Calculated properties

PBE gives rhombohedral Sb ((0001)-plane biaxial strain: -1%) (remark: doubtful) a DOS within ~0.2 eV of E_F of 0.084 states/eV per atom.
PBEsol gives Hf3Ge2 in P4/mbm (+2.4% uniaxial strain along [110]) a DOS within ~0.2 eV of E_F of 0.685 states/eV per atom, an E_strained − E_unstrained of 6.493 meV atom⁻¹ and a uniaxial stress (+ tensile, − compressive) of 4.408 GPa.
PBE gives rhombohedral Nb2WV2C5 in R-3m ((0001)-plane biaxial strain: -2%) a DOS within ~0.2 eV of E_F of 0.471 states/eV per atom.
LDA predicts that cubic CuGaMn6N2 in Fm-3m (remark: doubtful) has a DOS within ~0.2 eV of E_F of 1.232 states/eV per atom.
LDA gives orthorhombic VTiMoNbSi4 in Pmm2 a DOS within ~0.2 eV of E_F of 0.525 states/eV per atom.
PBEsol gives δ′-NbN in P63/mmc a DOS within ~0.2 eV of E_F of 0.202 states/eV per atom and an average Fermi velocity of 4.742 10⁵ m/s.
PBEsol predicts that tetragonal SrN2 in I4/mmm has a DOS within ~0.2 eV of E_F of 0.486 states/eV per atom and an average Fermi velocity of 5.338 10⁵ m/s.
PBE+D3(BJ) predicts that rhombohedral CdGeN2 in R3m (under 12 GPa pressure) (remark: doubtful) has a DOS within ~0.2 eV of E_F of 0.088 states/eV per atom.
PBE predicts that alpha-Ti in P63/mmc has a DOS within ~0.2 eV of E_F of 1.047 states/eV per atom and an average Fermi velocity of 2.794 10⁵ m/s.
LAK predicts that CsK in Pm-3m (-2% biaxial strain in the (001) plane) has a DOS within ~0.2 eV of E_F of 0.887 states/eV per atom, an average Fermi velocity of 4.761 10⁵ m/s, an E_strained − E_unstrained of -0.107 meV atom⁻¹ and a mean biaxial stress (tension positive) of 0.013 GPa.
optB88-vdW predicts that rhombohedral Zr2Hf3N5 in R-3m has a DOS within ~0.2 eV of E_F of 0.337 states/eV per atom.
PBEsol predicts that tetragonal Zn4Mn3Re in P4/mmm has a DOS within ~0.2 eV of E_F of 0.558 states/eV per atom, a spin polarisation of the electronic states near the Fermi level of -25.32 % and a maximum local spin moment of 3.119 μ_B.